Computed values

HfFe4Si2 [Pnnm]
functional: r2SCAN
mass density: 8.37 g/cm^3
formation energy ΔE_cp relative to the most competing phases: 42 meV per atom
cohesive energy of the solid: 5.28 eV/atom
DOS at the Fermi level: 0.42 per eV per atom

B [No. 155], without spin polarization
functional: r2SCAN
mass density: 2.40 g/cm^3
cohesive energy of the solid: 5.66 eV/atom
DOS at the Fermi level: 0.143 per eV per atom
measured: B (R-3m): cohesive energy 134 kcal/mol (single crystal, 0 K); B (β-rhombohedral, R-3m): density 2340 kg/m³

low-temperature 4H-SrMnO3
functional: r2SCAN+U
mass density: 5.42 g/cm^3
formation energy ΔE_cp relative to the most competing phases: -32 meV per atom

LiMn2Sn [No. 139]
functional: r2SCAN
mass density: 5.76 g/cm^3
cohesive energy of the solid: 2.93 eV/atom
DOS at the Fermi level: 0.71 per eV per atom

Mn3(SCN)2S2 [No. 12]
functional: r2SCAN+rVV10
mass density: 2.78 g/cm^3
cohesive energy of the solid: 4.56 eV/atom
DOS at the Fermi level: 0.148 per eV per atom

VMnC [No. 31]
functional: r2SCAN
mass density: 6.32 g/cm^3
cohesive energy of the solid: 5.45 eV/atom
DOS at the Fermi level: 0.566 per eV per atom

SrZnSn5 [No. 156]
functional: r2SCAN
mass density: 5.49 g/cm^3
formation energy ΔE_cp relative to the most competing phases: 12 meV per atom
cohesive energy of the solid: 3.06 eV/atom
DOS at the Fermi level: 0.07 per eV per atom

Ti4O3N2 [No. 143]
functional: r2SCAN
mass density: 4.92 g/cm^3
formation energy ΔE_cp relative to the most competing phases: 51 meV per atom
cohesive energy of the solid: 6.66 eV/atom
DOS at the Fermi level: 0.31 per eV per atom

Nb6Mn6BeGeSi2As2 [P3]
functional: r2SCAN
mass density: 7.37 g/cm^3
formation energy ΔE_cp relative to the most competing phases: 3 meV per atom
cohesive energy of the solid: 4.98 eV/atom
DOS at the Fermi level: 0.59 per eV per atom

Hf4TaBC4 [No. 87]
functional: r2SCAN
mass density: 12.79 g/cm^3
formation energy ΔE_cp relative to the most competing phases: 81 meV per atom
cohesive energy of the solid: 7.97 eV/atom
DOS at the Fermi level: 0.15 per eV per atom

SrScO2 [No. 11]
functional: r2SCAN
mass density: 4.08 g/cm^3
formation energy ΔE_cp relative to the most competing phases: 90 meV per atom
cohesive energy of the solid: 5.98 eV/atom
DOS at the Fermi level: 0.11 per eV per atom

Hf6AlP2 [No. 23]
functional: r2SCAN+rVV10
mass density: 11.76 g/cm^3
formation energy ΔE_cp relative to the most competing phases: -4 meV per atom
cohesive energy of the solid: 6.54 eV/atom
DOS at the Fermi level: 0.27 per eV per atom